Simulation summary

## tetragonal Sc-Au-Ga compound Sc₄AuGa₃ (space group P4/mmm, No. 123)
DFT-r2SCAN results
Sc 3d PDOS per atom integrated over occupied states: 1.9
occupied Sc 3d band center relative to the Fermi level: -2.21 eV
Au 5d PDOS per atom integrated over occupied states: 9.6
occupied Au 5d band center relative to the Fermi level: -5.30 eV
Ga 4s PDOS per atom integrated over occupied states: 1.2
occupied Ga 4s band center relative to the Fermi level: -6.82 eV